Formula  Space group  Case  Functional  Remark  Result
La2Pd2In  P4/mbm  neutral La vacancy, 30-atom cell  HISS  -  mean density of states in a window of roughly ±0.4 eV centred on EF 0.512 states/eV per atom
Zr5Pb3O  P63/mcm  neutral Zr vacancy (17-fold site), 36-atom cell  WC  -  mean density of states in a window of roughly ±0.4 eV centred on EF 0.560 states/eV per atom
Al2Pt3  P63/mmc, no. 194  -  OFR2  -  mean density of states in a window of roughly ±0.4 eV centred on EF 0.221 states/eV per atom
Cu2Ru3TaTi4  Cm, no. 8  -  TASK  -  mean density of states in a window of roughly ±0.4 eV centred on EF 0.556 states/eV per atom
ScAgGa  P31m  -  vdW-DF-C09  -  mean density of states in a window of roughly ±0.4 eV centred on EF 0.499 states/eV per atom
HfWTe4  Cm, no. 8  -  r²SCAN+rVV10  -  mean density of states in a window of roughly ±0.4 eV centred on EF 0.609 states/eV per atom; G_VRH 22.28 GPa; VRH Young's modulus 56.26 GPa; Voigt-Reuss-Hill Poisson ratio ν_VRH 0.263
NiCo6Ir  P-6m2, no. 187  neutral vacant Co site (site 2 of 2), 24-atom cell  optB88-vdW  -  mean density of states in a window of roughly ±0.4 eV centred on EF 1.233 states/eV per atom; spin polarization near the Fermi level -30.51 %; total magnetic moment per cell 30.37 Bohr magnetons; largest single-site spin moment (m_max) 1.622 Bohr magnetons
Al2Ga2Mg  I4/mmm, no. 139  neutral Mg antisite on the Al site, 45-atom cell  v2-sregTM  doubtful  mean density of states in a window of roughly ±0.4 eV centred on EF 0.278 states/eV per atom
ordered Mg0.75Zn0.25Pt  I4/mmm, no. 139  neutral Mg antisite on the Zn site, 32-atom cell  HLE17  -  mean density of states in a window of roughly ±0.4 eV centred on EF 0.235 states/eV per atom
γ-MoC  P-6m2  B substituting for C, 1 in 18  r²SCAN+SOC  -  mean density of states in a window of roughly ±0.4 eV centred on EF 0.250 states/eV per atom
NiVNb  Amm2, no. 38  substitutional Ta impurity at the vanadium site (site 1 of 3), 1 in 12  DFT (PBEsol)  -  mean density of states in a window of roughly ±0.4 eV centred on EF 1.129 states/eV per atom
CrScO4  I41/amd, no. 141  -  PBEsol+SOC  -  mean density of states in a window of roughly ±0.4 eV centred on EF 0.407 states/eV per atom; largest single-site spin moment (m_max) 0.878 Bohr magnetons; maximum absolute local orbital moment 0.014 Bohr magnetons
ordered Sr0.5Ca1.5Zn  P4mm, no. 99  substitutional Au impurity at the Zn site (next to 4 Ca and 4 Sr), 1 in 8  DFT (PBEsol)  -  mean density of states in a window of roughly ±0.4 eV centred on EF 0.829 states/eV per atom
W3GaAl3Ge2  C2  In substituting for Al (next to 3 Ga, 2 Ge and 5 W), 1 in 9  DFT (PBEsol)  -  mean density of states in a window of roughly ±0.4 eV centred on EF 0.350 states/eV per atom
1T-platinum diselenide  -  substitutional B impurity at the Pt site, 1 in 9  HISS  -  mean density of states in a window of roughly ±0.4 eV centred on EF 0.142 states/eV per atom
AlPd6Hf  P4/mmm, no. 123  substitutional Ni impurity at the Pd site (next to 4 Hf and 8 Pd), 1 in 24  DFT (r2SCAN)  -  mean density of states in a window of roughly ±0.4 eV centred on EF 0.442 states/eV per atom
Nb2Ta4HfC7  C2/m, no. 12  neutral N at an interstitial site, 28-atom cell  r²SCAN+D3(BJ)-ATM  -  mean density of states in a window of roughly ±0.4 eV centred on EF 0.275 states/eV per atom
mitrofanovite Pt3Te4  -  substitutional B impurity at the Te site (site 2 of 2), 1 in 16  hybrid DFT (HSE06)  -  mean density of states in a window of roughly ±0.4 eV centred on EF 0.272 states/eV per atom
CoV11  Immm, no. 71  -  EV93  -  mean density of states in a window of roughly ±0.4 eV centred on EF 1.297 states/eV per atom
TiPd2Zn  I4/mmm  Nb substituting for Ti, 1 in 8  r²SCAN+rVV10  doubtful: the average over energy may be far from the value at the Fermi level itself, and can even change the other way  mean density of states in a window of roughly ±0.4 eV centred on EF 0.687 states/eV per atom
Ga5Mn2  P4/mbm, no. 127  substitutional vanadium impurity at the Mn site, 1 in 12  DFT (r2SCAN)  -  mean density of states in a window of roughly ±0.4 eV centred on EF 0.364 states/eV per atom; spin polarization near the Fermi level 5.76 %; total magnetic moment per cell 28.67 Bohr magnetons; largest single-site spin moment (m_max) 3.102 Bohr magnetons
GaTi3C  C2/m, no. 12  substitutional Ta impurity at the Ti site (next to 1 C), 1 in 18  DFT (r2SCAN)  -  mean density of states in a window of roughly ±0.4 eV centred on EF 0.664 states/eV per atom
AlNiRuTi  F-43m, no. 216  substitutional Cu impurity at the Ni site, 1 in 8  DFT (PBEsol)  -  mean density of states in a window of roughly ±0.4 eV centred on EF 0.670 states/eV per atom
ordered CoIn0.125Ga0.125Al0.75  Fmmm, no. 69  -  BEEF-vdW  -  mean density of states in a window of roughly ±0.4 eV centred on EF 0.554 states/eV per atom
VTa4N5  P-6m2, no. 187  -  BEEF-vdW  -  mean density of states in a window of roughly ±0.4 eV centred on EF 0.101 states/eV per atom
InPd6Ti  P4/mmm, no. 123  -  r²SCAN+D3(BJ)-ATM  -  mean density of states in a window of roughly ±0.4 eV centred on EF 0.467 states/eV per atom
Au2Ag2LaLi3  C2/m, no. 12  -  DFT (r2SCAN)  -  mean density of states in a window of roughly ±0.4 eV centred on EF 0.389 states/eV per atom
Zr3Cd  Fmmm, no. 69  -  hybrid DFT (HSE06)  -  mean density of states in a window of roughly ±0.4 eV centred on EF 0.724 states/eV per atom
AlWTi2  P4/mmm, no. 123  substitutional Ni impurity at the Al site, 1 in 8  DFT (PBEsol)  -  mean density of states in a window of roughly ±0.4 eV centred on EF 0.769 states/eV per atom
ordered ZrSb0.5As0.25P0.25  P-3m1, no. 164  neutral vacant Zr site (3-fold site), 32-atom cell  r²SCAN+SOC  -  mean density of states in a window of roughly ±0.4 eV centred on EF 0.429 states/eV per atom
Nb5Ba2O9  P4/mmm, no. 123  substitutional Hf impurity at the Nb site (4-fold site), 10% Hf  DFT (LDA)  -  mean density of states in a window of roughly ±0.4 eV centred on EF 0.252 states/eV per atom
CoNi3Si4  R3  neutral Si-on-Ni antisite, 32-atom cell  GAM  -  mean density of states in a window of roughly ±0.4 eV centred on EF 0.396 states/eV per atom